With r2SCAN, we obtain for CaCu2Si2 (space group I4/mmm, tetragonal) a bulk modulus K of 101 GPa. Experimentally, CaCu2Si2 (I4/mmm) has a bulk modulus of 93 GPa.
With r2SCAN, we obtain for Li3AlF6 (space group R3) a bulk modulus K of 69 GPa.
With r2SCAN, we obtain for Th3NiIr2Ga3 (space group P-62m) a bulk modulus K of 131 GPa.
With r2SCAN, we obtain for HfAg (space group P4/nmm, tetragonal) (spin polarisation off) a bulk modulus K of 109 GPa.
With r2SCAN, we obtain for UCoNi (space group Cmcm, orthorhombic) a bulk modulus K of 140 GPa.
With PBE, we obtain for La2Tb3Mg3 (space group Pn-3m) a bulk modulus K of 37 GPa.
With r2SCAN, we obtain for brucite magnesium hydroxide a bulk modulus K of 54 GPa. Experimentally, it has a bulk modulus of 40 GPa (brucite, 298 K).
Calculations on IrSbS (space group P21/c, monoclinic) (spin polarisation off) with r2SCAN yield a bulk modulus K of 148 GPa.
Calculations on NdMnCoSiC (space group C2/m, monoclinic) with r2SCAN yield a bulk modulus K of 125 GPa.
With r²SCAN+rVV10, we obtain for HfVF8 (space group Cmmm, orthorhombic) a bulk modulus K of 64 GPa.
With r2SCAN, we obtain for NaSnF3 (space group R-3) a bulk modulus K of 9 GPa.
Calculations on PaAl2 (space group I41/amd) with r2SCAN yield a bulk modulus K of 89 GPa.
With r²SCAN+U, we obtain for CoVO4 (space group Cc, monoclinic) (spin polarisation off) a bulk modulus K of 189 GPa.
With PBE, we obtain for LuAl2B6 (space group Immm, orthorhombic) a bulk modulus K of 179 GPa.
With r2SCAN, we obtain for GdNi2Si (space group Cmcm, orthorhombic) a bulk modulus K of 130 GPa.
Calculations on Y3Mg13 (space group Im-3m, cubic) with PBE yield a bulk modulus K of 38 GPa.